Calculated properties

| Compound | Space group | Theory | Formation enthalpy [eV atom⁻¹] |
|---|---|---|---|
| Ti₆CuGa₂ | P6̄2m | DFT (PBEsol) | -0.28 |